Simulation summary

Crystal, Symmetry, System, Functional, Remark, Result
cubic perovskite BaTiO3, -, +2.25% shear strain between [001] and [110], DFT-PBE, -, average nearest-neighbour interatomic distance 2.170 angstrom; minimum first-shell distance around Ti 2.008 angstrom; longest Ti–neighbour distance in the first coordination sphere 2.008 angstrom
monoclinic Ru2GeSi, No. 4, +1.5% biaxial strain in the (001) plane, DFT-PBEsol, -, longest Ge–neighbour distance in the first coordination sphere 3.010 angstrom; perpendicular strain ε⊥ along the (001) normal -1.597 %
TiMoS3Se, P3m1, -, PBE+D3(BJ), -, a-axis lattice constant 3.248 angstrom; length of lattice vector c 12.07 angstrom; ρ 4.802 g cm⁻³; average nearest-neighbour interatomic distance 2.428 angstrom
tetragonal TaNbC2, No. 123, "+1.5% uniaxial strain along [110], other dimensions held", WC, without LO-TO splitting, ω_max(Γ) 620 cm-1
MoWP2I2, P-6m2, at 4 GPa, PBE+D3(BJ), -, atomic volume 19 Å^3/atom
Al2SeS, -, ultrathin sheet, HSEsol, -, VBM depth below vacuum 6.6 eV
monoclinic GeSi2C2Sn, No. 8, -1% uniaxial strain along [001], DFT-PBEsol, -, longest Si–neighbour distance in the first coordination sphere 1.999 angstrom; mean transverse normal strain 0.376 %
monoclinic In2GeSiO7, No. 8, -, DFT-PBE, doubtful: it includes the strain energy of another functional's geometry, formation energy per atom -1.9 eV atom⁻¹